DFT results

[r²SCAN] Sr3In2Sn4 [C2/m]: real permittivity ε′ at 633 nm = 10, Im(ε) at 633 nm = 16
[r2SCAN+U] monoclinic Br8 Cd1 Tl2 U1 [No. 10]: local magnetic moment on U = 1.97 μ_B
[HSE06] orthorhombic Ba2 F2 O1 [No. 72]: calculated direct band gap = 4.36 eV, calculated band gap including spin-orbit coupling = 4.30 eV
[r²SCAN] Ta3Nb4In [P4/mmm]: λ_dip (reflectance) = 460 nm, reflectivity at the dip wavelength = 46 %
[r2SCAN+rVV10 shifted to the HSE06 gap] triclinic C12H17Cl2N2O3Re [No. 1]: long-wavelength index of refraction = 1.73, high-frequency relative permittivity = 3.00, index of refraction at 589 nm = 1.77, zero-frequency electronic birefringence Δn(0) = 0.067, birefringence value (Δn) at λ = 589 nm = 0.080, photon energy at which the direct absorption coefficient reaches 1 μm⁻¹ = 2.67 eV
[r2SCAN+U] tetragonal Mo2 O8 Pa1 Zn1 [No. 82]: net spin moment μS from a spin-orbit calculation = 2.99 μB per formula unit
[r²SCAN] Sc5Co6Al [Cmmm]: E_form = -0.31 eV per atom
[r2SCAN+U] monoclinic Cl2 Mg2 Ni1 O6 Se2 [No. 12]: Bader partial charge averaged over Mg sites = 1.77 e, Bader partial charge averaged over Ni sites = 1.34 e, Bader partial charge averaged over Se sites = 2.08 e, Bader partial charge averaged over Cl sites = -0.82 e, Bader partial charge averaged over O sites = -1.24 e